DFT results

We ran GW (G0W0 from PBE) on AlGaSc2O6 [P-6m2] (biaxial ε_∥ = -3.6%, (0001) plane) and found that its calculated direct band gap is 5.472 eV.